CuMg2GaTe4 (I-42m, tetragonal) by AMSET without the carriers' screening of phonons (r2SCAN's bands fitted to HSE06's, with spin-orbit coupling) => AMSET hole drift mobility at T = 600 K 27 cm²/(V s), AMSET-calculated p-type power factor maximized over carrier concentration at 600 K 14.4 μW/(cm K²), thermoelectric power from AMSET for 10¹⁹ holes/cm³ at 600 K 401 μV K⁻¹, ZT_max (p-type, T = 600 K, κph assumed) 0.60, AMSET-calculated p-type mobility at 600 K along the axis with the second-highest mobility 27 cm²/(V s), inverse hole lifetime due to polar phonons in the impurity-free crystal at 600 K 84.8 per ps
Mg3Te2Se (Cc, monoclinic) by AMSET without the carriers' screening of phonons (r2SCAN's bands fitted to HSE06's, with spin-orbit coupling) => AMSET hole drift mobility at T = 600 K 4 cm²/(V s), AMSET-calculated p-type power factor maximized over carrier concentration at 600 K 4.8 μW/(cm K²), thermoelectric power from AMSET for 10¹⁹ holes/cm³ at 600 K 460 μV K⁻¹, ZT_max (p-type, T = 600 K, κph assumed) 0.25, AMSET-calculated p-type mobility at 600 K along the axis with the second-highest mobility 3 cm²/(V s), inverse hole lifetime due to polar phonons in the impurity-free crystal at 600 K 247.5 per ps
half-Heusler ScRhTe by AMSET without the carriers' screening of phonons (r2SCAN's bands fitted to HSE06's, with spin-orbit coupling) => AMSET hole drift mobility at T = 600 K 133 cm²/(V s), AMSET-calculated p-type power factor maximized over carrier concentration at 600 K 30.9 μW/(cm K²), thermoelectric power from AMSET for 10¹⁹ holes/cm³ at 600 K 308 μV K⁻¹, ZT_max (p-type, T = 600 K, κph assumed) 0.86, AMSET-calculated p-type mobility at 600 K along the axis with the second-highest mobility 133 cm²/(V s), inverse hole lifetime due to polar phonons in the impurity-free crystal at 600 K 40.5 per ps
chalcopyrite AgGaSe2 by AMSET without the carriers' screening of phonons (r2SCAN's bands fitted to HSE06's, with spin-orbit coupling) => AMSET hole drift mobility at T = 600 K 17 cm²/(V s), AMSET-calculated p-type power factor maximized over carrier concentration at 600 K 9.7 μW/(cm K²), thermoelectric power from AMSET for 10¹⁹ holes/cm³ at 600 K 376 μV K⁻¹, ZT_max (p-type, T = 600 K, κph assumed) 0.37, AMSET-calculated p-type mobility at 600 K along the axis with the second-highest mobility 15 cm²/(V s), inverse hole lifetime due to polar phonons in the impurity-free crystal at 600 K 127.8 per ps
chalcopyrite CuBSe2 by AMSET without the carriers' screening of phonons (r2SCAN's bands fitted to HSE06's, with spin-orbit coupling) => AMSET hole drift mobility at T = 600 K 99 cm²/(V s), AMSET-calculated p-type power factor maximized over carrier concentration at 600 K 25.0 μW/(cm K²), thermoelectric power from AMSET for 10¹⁹ holes/cm³ at 600 K 355 μV K⁻¹, ZT_max (p-type, T = 600 K, κph assumed) 0.66, AMSET-calculated p-type mobility at 600 K along the axis with the second-highest mobility 92 cm²/(V s), inverse hole lifetime due to polar phonons in the impurity-free crystal at 600 K 27.9 per ps
Tl3AgTe2 (P21/c, monoclinic) by AMSET without the carriers' screening of phonons (r2SCAN's bands fitted to HSE06's, with spin-orbit coupling) => AMSET hole drift mobility at T = 600 K 8 cm²/(V s), AMSET-calculated p-type power factor maximized over carrier concentration at 600 K 7.0 μW/(cm K²), thermoelectric power from AMSET for 10¹⁹ holes/cm³ at 600 K 426 μV K⁻¹, ZT_max (p-type, T = 600 K, κph assumed) 0.36, AMSET-calculated p-type mobility at 600 K along the axis with the second-highest mobility 10 cm²/(V s), inverse hole lifetime due to polar phonons in the impurity-free crystal at 600 K 187.6 per ps
ordered Cd0.8Zn0.2Te (R3m, rhombohedral) by AMSET without the carriers' screening of phonons (r2SCAN's bands fitted to HSE06's, with spin-orbit coupling) => AMSET hole drift mobility at T = 600 K 25 cm²/(V s), AMSET-calculated p-type power factor maximized over carrier concentration at 600 K 9.3 μW/(cm K²), thermoelectric power from AMSET for 10¹⁹ holes/cm³ at 600 K 351 μV K⁻¹, ZT_max (p-type, T = 600 K, κph assumed) 0.39, AMSET-calculated p-type mobility at 600 K along the axis with the second-highest mobility 31 cm²/(V s), inverse hole lifetime due to polar phonons in the impurity-free crystal at 600 K 108.1 per ps
Hg2Zn2TeSe3 (C2) by AMSET without the carriers' screening of phonons (r2SCAN's bands fitted to HSE06's, with spin-orbit coupling) => AMSET hole drift mobility at T = 600 K 16 cm²/(V s), AMSET-calculated p-type power factor maximized over carrier concentration at 600 K 10.1 μW/(cm K²), thermoelectric power from AMSET for 10¹⁹ holes/cm³ at 600 K 368 μV K⁻¹, ZT_max (p-type, T = 600 K, κph assumed) 0.39, AMSET-calculated p-type mobility at 600 K along the axis with the second-highest mobility 15 cm²/(V s), inverse hole lifetime due to polar phonons in the impurity-free crystal at 600 K 171.9 per ps
SnSi2Te6 (C2/c) by AMSET without the carriers' screening of phonons (r2SCAN's bands fitted to HSE06's, with spin-orbit coupling) => AMSET hole drift mobility at T = 600 K 32 cm²/(V s), AMSET-calculated p-type power factor maximized over carrier concentration at 600 K 5.2 μW/(cm K²), thermoelectric power from AMSET for 10¹⁹ holes/cm³ at 600 K 298 μV K⁻¹, ZT_max (p-type, T = 600 K, κph assumed) 0.27, AMSET-calculated p-type mobility at 600 K along the axis with the second-highest mobility 25 cm²/(V s), inverse hole lifetime due to polar phonons in the impurity-free crystal at 600 K 88.0 per ps
MgB4 (Pnma, orthorhombic) by AMSET without the carriers' screening of phonons (r2SCAN's bands fitted to HSE06's, with spin-orbit coupling) => AMSET hole drift mobility at T = 600 K 61 cm²/(V s), AMSET-calculated p-type power factor maximized over carrier concentration at 600 K 7.4 μW/(cm K²), thermoelectric power from AMSET for 10¹⁹ holes/cm³ at 600 K 253 μV K⁻¹, ZT_max (p-type, T = 600 K, κph assumed) 0.33, AMSET-calculated p-type mobility at 600 K along the axis with the second-highest mobility 34 cm²/(V s), inverse hole lifetime due to polar phonons in the impurity-free crystal at 600 K 97.0 per ps
CuPt-ordered In0.5Ga0.5P by AMSET without the carriers' screening of phonons (r2SCAN's bands fitted to HSE06's, with spin-orbit coupling) => AMSET hole drift mobility at T = 600 K 72 cm²/(V s), AMSET-calculated p-type power factor maximized over carrier concentration at 600 K 28.5 μW/(cm K²), thermoelectric power from AMSET for 10¹⁹ holes/cm³ at 600 K 378 μV K⁻¹, ZT_max (p-type, T = 600 K, κph assumed) 0.88, AMSET-calculated p-type mobility at 600 K along the axis with the second-highest mobility 94 cm²/(V s), inverse hole lifetime due to polar phonons in the impurity-free crystal at 600 K 46.5 per ps
CuZn2GaTe4 (I-42m, tetragonal) by AMSET without the carriers' screening of phonons (r2SCAN's bands fitted to HSE06's, with spin-orbit coupling) => AMSET hole drift mobility at T = 600 K 56 cm²/(V s), AMSET-calculated p-type power factor maximized over carrier concentration at 600 K 19.8 μW/(cm K²), thermoelectric power from AMSET for 10¹⁹ holes/cm³ at 600 K 359 μV K⁻¹, ZT_max (p-type, T = 600 K, κph assumed) 0.71, AMSET-calculated p-type mobility at 600 K along the axis with the second-highest mobility 55 cm²/(V s), inverse hole lifetime due to polar phonons in the impurity-free crystal at 600 K 59.0 per ps
Zn2SiSe4 (I-4, tetragonal), temperature: 600, bands: hse06, carriers: holes, doping: 19 by AMSET without the carriers' screening of phonons (r2SCAN's bands fitted to HSE06's, with spin-orbit coupling) => AMSET hole drift mobility at T = 600 K 12 cm²/(V s), AMSET-calculated p-type mobility at 600 K along the axis with the second-highest mobility 13 cm²/(V s), POP share of the total hole scattering rate at 600 K (pure crystal) 94 %, inverse hole lifetime due to polar phonons in the impurity-free crystal at 600 K 161.0 per ps, AMSET-calculated mobility at 600 K for a hole concentration of 10¹⁹ cm⁻³ 10 cm²/(V s), AMSET electrical conductivity at 600 K for a hole concentration of 10¹⁹ cm⁻³ 16 S/cm
Mg2HgCdSe4 (I-42m) by AMSET without the carriers' screening of phonons (r2SCAN's bands fitted to HSE06's, with spin-orbit coupling) => AMSET hole drift mobility at T = 600 K 6 cm²/(V s), AMSET-calculated p-type power factor maximized over carrier concentration at 600 K 7.1 μW/(cm K²), thermoelectric power from AMSET for 10¹⁹ holes/cm³ at 600 K 439 μV K⁻¹, ZT_max (p-type, T = 600 K, κph assumed) 0.31, AMSET-calculated p-type mobility at 600 K along the axis with the second-highest mobility 6 cm²/(V s), inverse hole lifetime due to polar phonons in the impurity-free crystal at 600 K 288.1 per ps
Ag2ZnSiS4 (Pc) by AMSET without the carriers' screening of phonons (r2SCAN's bands fitted to HSE06's, with spin-orbit coupling) => AMSET hole drift mobility at T = 600 K 3 cm²/(V s), AMSET-calculated p-type power factor maximized over carrier concentration at 600 K 4.0 μW/(cm K²), thermoelectric power from AMSET for 10¹⁹ holes/cm³ at 600 K 465 μV K⁻¹, ZT_max (p-type, T = 600 K, κph assumed) 0.19, AMSET-calculated p-type mobility at 600 K along the axis with the second-highest mobility 3 cm²/(V s), inverse hole lifetime due to polar phonons in the impurity-free crystal at 600 K 257.5 per ps
KCuZrS3 (Cmcm) by AMSET without the carriers' screening of phonons (r2SCAN's bands fitted to HSE06's, with spin-orbit coupling) => AMSET hole drift mobility at T = 600 K 6 cm²/(V s), AMSET-calculated p-type power factor maximized over carrier concentration at 600 K 3.5 μW/(cm K²), thermoelectric power from AMSET for 10¹⁹ holes/cm³ at 600 K 381 μV K⁻¹, ZT_max (p-type, T = 600 K, κph assumed) 0.19, AMSET-calculated p-type mobility at 600 K along the axis with the second-highest mobility 5 cm²/(V s), inverse hole lifetime due to polar phonons in the impurity-free crystal at 600 K 411.4 per ps
Ba3BiN (P63/mmc) by AMSET without the carriers' screening of phonons (r2SCAN's bands fitted to HSE06's, with spin-orbit coupling) => AMSET hole drift mobility at T = 600 K 32 cm²/(V s), AMSET-calculated p-type power factor maximized over carrier concentration at 600 K 5.1 μW/(cm K²), thermoelectric power from AMSET for 10¹⁹ holes/cm³ at 600 K 271 μV K⁻¹, ZT_max (p-type, T = 600 K, κph assumed) 0.25, AMSET-calculated p-type mobility at 600 K along the axis with the second-highest mobility 37 cm²/(V s), inverse hole lifetime due to polar phonons in the impurity-free crystal at 600 K 168.4 per ps
ordered RbTe0.5S0.5 (Pnma, orthorhombic) by AMSET without the carriers' screening of phonons (r2SCAN's bands fitted to HSE06's, with spin-orbit coupling) => AMSET hole drift mobility at T = 600 K 0.0 cm²/(V s), AMSET-calculated p-type power factor maximized over carrier concentration at 600 K 0.5 μW/(cm K²), thermoelectric power from AMSET for 10¹⁹ holes/cm³ at 600 K 511 μV K⁻¹, ZT_max (p-type, T = 600 K, κph assumed) 0.03, AMSET-calculated p-type mobility at 600 K along the axis with the second-highest mobility 0.0 cm²/(V s), inverse hole lifetime due to polar phonons in the impurity-free crystal at 600 K 1345.8 per ps
KTlBr4 (Pnna, orthorhombic) by AMSET without the carriers' screening of phonons (r2SCAN's bands fitted to HSE06's, with spin-orbit coupling) => AMSET hole drift mobility at T = 600 K 0.0 cm²/(V s), AMSET-calculated p-type power factor maximized over carrier concentration at 600 K 0.4 μW/(cm K²), thermoelectric power from AMSET for 10¹⁹ holes/cm³ at 600 K 445 μV K⁻¹, ZT_max (p-type, T = 600 K, κph assumed) 0.03, AMSET-calculated p-type mobility at 600 K along the axis with the second-highest mobility 0.0 cm²/(V s), inverse hole lifetime due to polar phonons in the impurity-free crystal at 600 K 1357.6 per ps
Hf2N2S (Immm, orthorhombic) by AMSET without the carriers' screening of phonons (r2SCAN's bands fitted to HSE06's, with spin-orbit coupling) => AMSET hole drift mobility at T = 600 K 20 cm²/(V s), AMSET-calculated p-type power factor maximized over carrier concentration at 600 K 5.7 μW/(cm K²), thermoelectric power from AMSET for 10¹⁹ holes/cm³ at 600 K 329 μV K⁻¹, ZT_max (p-type, T = 600 K, κph assumed) 0.27, AMSET-calculated p-type mobility at 600 K along the axis with the second-highest mobility 28 cm²/(V s), inverse hole lifetime due to polar phonons in the impurity-free crystal at 600 K 152.5 per ps
Sn2P2Se6 (P21/c, monoclinic) by AMSET without the carriers' screening of phonons (r2SCAN's bands fitted to HSE06's, with spin-orbit coupling) => AMSET hole drift mobility at T = 600 K 4 cm²/(V s), AMSET-calculated p-type power factor maximized over carrier concentration at 600 K 3.7 μW/(cm K²), thermoelectric power from AMSET for 10¹⁹ holes/cm³ at 600 K 439 μV K⁻¹, ZT_max (p-type, T = 600 K, κph assumed) 0.20, AMSET-calculated p-type mobility at 600 K along the axis with the second-highest mobility 4 cm²/(V s), inverse hole lifetime due to polar phonons in the impurity-free crystal at 600 K 423.4 per ps
ordered CdSnSb0.5P1.5 (C2, monoclinic) by AMSET without the carriers' screening of phonons (r2SCAN's bands fitted to HSE06's, with spin-orbit coupling) => AMSET hole drift mobility at T = 600 K 78 cm²/(V s), AMSET-calculated p-type power factor maximized over carrier concentration at 600 K 31.0 μW/(cm K²), thermoelectric power from AMSET for 10¹⁹ holes/cm³ at 600 K 372 μV K⁻¹, ZT_max (p-type, T = 600 K, κph assumed) 0.93, AMSET-calculated p-type mobility at 600 K along the axis with the second-highest mobility 72 cm²/(V s), inverse hole lifetime due to polar phonons in the impurity-free crystal at 600 K 38.7 per ps
SbS2 (C2/m, monoclinic) by AMSET without the carriers' screening of phonons (r2SCAN's bands fitted to HSE06's, with spin-orbit coupling) => AMSET hole drift mobility at T = 600 K 14 cm²/(V s), AMSET-calculated p-type power factor maximized over carrier concentration at 600 K 11.2 μW/(cm K²), thermoelectric power from AMSET for 10¹⁹ holes/cm³ at 600 K 398 μV K⁻¹, ZT_max (p-type, T = 600 K, κph assumed) 0.46, AMSET-calculated p-type mobility at 600 K along the axis with the second-highest mobility 20 cm²/(V s), inverse hole lifetime due to polar phonons in the impurity-free crystal at 600 K 249.0 per ps
antiperovskite Ca3BiN by AMSET without the carriers' screening of phonons (r2SCAN's bands fitted to HSE06's, with spin-orbit coupling) => AMSET hole drift mobility at T = 600 K 102 cm²/(V s), AMSET-calculated p-type power factor maximized over carrier concentration at 600 K 6.6 μW/(cm K²), thermoelectric power from AMSET for 10¹⁹ holes/cm³ at 600 K 209 μV K⁻¹, ZT_max (p-type, T = 600 K, κph assumed) 0.31, AMSET-calculated p-type mobility at 600 K along the axis with the second-highest mobility 102 cm²/(V s), inverse hole lifetime due to polar phonons in the impurity-free crystal at 600 K 91.9 per ps